According to r2SCAN molecular dynamics, the Te recoil in Sb2Te3 (tetradymite, 140-atom cell, T = 0 K, lattice relaxed with r2SCAN+rVV10, knock-on atom with 3 Sb neighbours, launched along [0.93 -1 0.07 0.06], 19° from pointing straight at a bonded neighbour, 1.0 Å miss distance from the Sb atom 2.8 Å ahead, one MD trajectory, recoil energy 18.8 eV) has a potential energy increase ΔU with respect to the ideal lattice after 78.15 fs of 7.30 eV, a potential energy increase ΔU with respect to the ideal lattice after 116.8 fs of 9.21 eV, a potential energy increase ΔU with respect to the ideal lattice after 176.03 fs of 9.68 eV, a potential energy increase ΔU with respect to the ideal lattice after 263.9 fs of 11.27 eV, a potential energy increase ΔU with respect to the ideal lattice after 391.4 fs of 9.90 eV and a potential energy increase ΔU with respect to the ideal lattice after 586.4 fs of 8.21 eV.
According to r2SCAN molecular dynamics, the As recoil in ordered In0.5Ga0.5As (zinc blende, CuAu-type order, NN shell 2 Ga + 2 In, N = 144 atoms, 0 K, recoil direction d = [1, -0.03, 0.14] at 47° to the nearest bond, impact parameter 1.8 Å w.r.t. the Ga atom 4.5 Å ahead, one trajectory, E_recoil = 11.9 eV) has a potential energy increase ΔU with respect to the ideal lattice after 7.1 fs of 0.74 eV, a potential energy increase ΔU with respect to the ideal lattice after 9.2 fs of 1.20 eV, a potential energy increase ΔU with respect to the ideal lattice after 13.54 fs of 2.31 eV, a potential energy increase ΔU with respect to the ideal lattice after 18.17 fs of 3.45 eV, a potential energy increase ΔU with respect to the ideal lattice after 28.57 fs of 4.70 eV and a potential energy increase ΔU with respect to the ideal lattice after 40.49 fs of 5.37 eV.
According to RPBE on r2SCAN geometries, the B recoil in BN (#216) (184-atom simulation box at 0 K, individual trajectory at recoil energy 117 eV, 4 bonded N neighbours, impulse along [0.27 -0.77 1] at 48° to the direction towards one of them, B atom 2.5 Å forward along the recoil axis and 0.6 Å off it) (remark: not checked against measurements) has a maximum potential energy along the trajectory relative to the perfect crystal of 81.82 eV.